DFT results

| formula | symmetry | case | functional | result |
|---|---|---|---|---|
| wurtzite aluminum nitride | - | Hf(Al)-Sc(Al) pair, charge -1, spin 1, about Cs symmetry, nucleus: Al with 4 N at 1.84 to 1.89 Å, 3.24 Å from the atom with the most spin, mean of 2 alike | r2SCAN on HSE06 geometries | ²⁷Al quadrupolar coupling constant 2.66 MHz; local spin population from Voronoi analysis 0.011 electrons |
| α-alumina | - | Zn(Al)-Zr(Al) pair, charge -1, spin 1/2, about C1 symmetry, nucleus: Al with 6 O at 1.78 to 2.01 Å, 3.64 Å from the atom with the most spin | PBEsol on HSE06 geometries | ²⁷Al quadrupolar coupling constant -6.62 MHz; local spin population from Voronoi analysis 0.006 electrons |
| wurtzite gallium nitride | P6_3mc | Al(Ga)-Li(Ga) pair, charge 0, spin 1, about C1 symmetry, nucleus: Al with 4 N at 1.84 to 1.92 Å, part of the defect, 3.86 Å from the atom with the most spin | r2SCAN on HSE06 geometries | ²⁷Al quadrupolar coupling constant -5.02 MHz; local spin population from Voronoi analysis -0.001 electrons |
| zircon (ZrSiO4) | - | Al(Si)-N(O) pair, charge +3, spin 1/2, about C1 symmetry, nucleus: Al with 4 O at 1.70 to 1.81 Å, part of the defect, 2.94 Å from the atom with the most spin | HSE06 hybrid DFT | ²⁷Al quadrupolar coupling constant -13.4 MHz; electric field gradient asymmetry parameter 0.65; local spin population from Voronoi analysis 0.000 electrons |